DFT results

[HSE06 hybrid DFT] NaBiTi2O6 (space group P4mm): bulk modulus B = 67 GPa
[rev-vdW-DF2] TlPb2F5 (space group I4/mmm), on the lattice of CsPb2F5: bulk modulus B = 23 GPa
[DFT (PBEsol)] PdYAs2 (space group P4/nmm): bulk modulus B = 97 GPa
[r2SCAN meta-GGA] Al2Ba2O5 (space group P4/mmm): bulk modulus B = 141 GPa
[DFT (PBEsol)] PdK2 (space group P6/mmm): bulk modulus B = 18 GPa
[PET-OMat-S (machine-learned potential)] Li2AgNaRb4Te4 (space group I-42m): bulk modulus B = 18 GPa
[BEEF-vdW] MnCa2Br6 (space group R-3): bulk modulus B = 14 GPa
[r2SCAN+D3(BJ)] C16H4F6P2O2 (space group P-1): bulk modulus B = 13 GPa